First-principles data

Task: estimate the HSE06 ΔSCF on r²SCAN+rVV10 geometries result for an F atom (bonded to W; one of 6 alike) of intact adsorbed WF6 on amorphous Al2O3 with 7.2 OH per nm² (coverage 0.90 per nm²) (remark: not checked against measurements; one small patch, and a learned potential made the glass; the surface is metastable, as it has a lower form; a bond of the surface opens; less sure, as electrons probably drifted into a level that the hole pulls down).
Answer: core-level F 1s binding-energy shift (relative to F bonded to W in gaseous WF6) -2.43 eV

Q: What does PBE0-D3(BJ)//ωB97X-D3(BJ) give for gaseous Mo(N2) (name: (dinitrogen)molybdenum)?
A: The vertical ionization energy is 7.14 eV.

Task: estimate the transition-state theory on ωB97M-V//r²SCAN+rVV10 result for the reaction N-AlCl2* + NH3 → N-AlCl(NH2)* + HCl (co-reactant's ligand exchange; following N-H* + AlCl3 → N-AlCl2* + HCl; the grafted Al is bonded to one N and two NH2 of the surface) on β-Si₃N₄(0001) bearing 6.0 NH₂ groups and 6.0 NH groups per nm² (1.50 nm² cell) (remark: r2SCAN+rVV10 missed its lab check on barriers; the products lie above the transition state).
Answer: log10 of the rate constant of crossing the barrier in s⁻¹ (from an intermediate, 300 °C) 5.7 and log10 of the rate constant of crossing the barrier in s⁻¹ (from an intermediate, 400 °C) 6.8

Task: estimate the r2SCAN result for an O atom (neighbours Ga at 1.83 Å (which has 3 O), Ga at 1.86 Å (4 O), Zn at 2.05 Å (4 O); 2.79 Å from the defect) at an O vacancy (charge +1; the missing O was bonded to 1 Ga and 3 Zn; nearest metals Ga at 1.8 Å, Zn at 2.1 Å, Zn at 2.2 Å, Zn at 2.2 Å and In at 2.9 Å) in non-crystalline In–Ga–Zn oxide with [In]:[Ga]:[Zn] = 1:1:2 (remark: not checked against measurements; a learned potential made the glass; it may ionize in a larger cell; this form is never the stable one in HSE06).
Answer: isotropic ¹⁷O hyperfine coupling -57.5 MHz, principal ¹⁷O hyperfine value (smallest in size) -46.7 MHz, principal ¹⁷O hyperfine value (middle in size) -46.9 MHz and principal ¹⁷O hyperfine value (largest in size) -78.9 MHz

Q: What does optB88-vdW//rev-vdW-DF2 give for *SiClF → *SiF + *Cl on CoSi₂(111) (Si-terminated) (remark: the same calculation in rev-vdW-DF2 missed its lab check)?
A: The activation barrier from the adsorbed reactant is 0.83 eV.

Task: estimate the PBE0-D3(BJ)//ωB97X-D3(BJ) result for gaseous SF4 (name: sulfur tetrafluoride).
Answer: adiabatic ionization energy 11.55 eV

Q: What does HSE06 give for an O vacancy with added NH near the interface of amorphous Al2O3 on amorphous InGa3Zn2O8 (0.7 Å into the amorphous Al2O3 from interface 1) (remark: one site in one model)?
A: The net spin moment (charge state 0) is 0.00 μB.

Task: estimate the r²SCAN+rVV10 result for the etch step (*Ge)Ge(OH)3 + H2O(g) → *GeH + Ge(OH)4(g) (H2O breaking the last Ge-Ge back bond; once the site has reacted with 2 H2O) on Si₀.₅Ge₀.₅(100)-(2×1) with one H per dimer atom (1.22 nm² cell) (remark: one random arrangement of the alloy).
Answer: Ge-O distance at the transition state (a bond that the reaction forms) 1.96 Å, Ge-H distance at the transition state (a bond that the reaction forms) 3.05 Å, O-H distance at the transition state (a bond that the reaction breaks) 0.99 Å, Ge-Ge distance at the transition state (a bond that the reaction breaks) 3.17 Å and lower bound on the transition state's imaginary frequency 36 cm-1

Q: What does RPBE give for Mg at an Co lattice site, (0001)⟨11-20⟩ edge dislocation, in hexagonal cobalt [P6₃/mmc] (Burgers vector 1/3⟨11-20⟩, line along ⟨1-100⟩, glide plane (0001), one defect per 8.7 Å of line)?
A: The distance from Mg to its nearest atom (in the bulk) is 2.58 Å, the Löwdin charge of Mg (in the bulk) is 1.02 e and the Hirshfeld moment of Mg (in the bulk) is 0.08 μB.

Task: estimate the LAK on r²SCAN geometries result for a Ga atom (neighbours O at 1.83, 1.86 and 1.89 Å; H at 1.58 Å; nearest metal Zn at 2.98 Å; 1.58 Å from the defect) at an O vacancy holding one H (charge -1; as H on metal; the missing O was bonded to 2 Ga and 1 Zn; nearest metals Ga at 1.9 Å, Zn at 1.9 Å, Ga at 2.4 Å, Zn at 3.2 Å and Ga at 3.3 Å) in amorphous Ga-Zn oxide (Ga:Zn = 1:1) (remark: such values missed their lab check; a learned potential made the glass; metals trap two of the electrons, and in HSE06 such forms are almost never as stable as charge +1).
Answer: quadrupole coupling C_Q of ⁷¹Ga -20.0 MHz and field-gradient asymmetry η 0.47

Task: estimate the detailed balance with unit sticking on optB88-vdW//rev-vdW-DF2 result for Co(CO)3(NO) adsorbed on Al/Co-terminated CoAl(110) (remark: the same calculation in rev-vdW-DF2 missed its lab check on binding energies; some starts fell apart, so it may be short-lived).
Answer: log10 of the desorption rate constant in s⁻¹ (200 °C) -11.9, log10 of the desorption rate constant in s⁻¹ (300 °C) -6.6 and log10 of the desorption rate constant in s⁻¹ (400 °C) -3.0

Task: estimate the r2SCAN result for 1/2[11̄0](110) slip in cubic titanium carbide [Fm3̄m] (under 3% compressive strain along the plane's normal, counting the work against that constant stress) (remark: not checked against measurements).
Answer: unstable stacking fault energy (relaxed only along the normal) 3066 mJ/m², fraction of the slip at the energy's maximum (relaxed only along the normal) 0.5 and greatest restoring stress (relaxed only along the normal) 33.57 GPa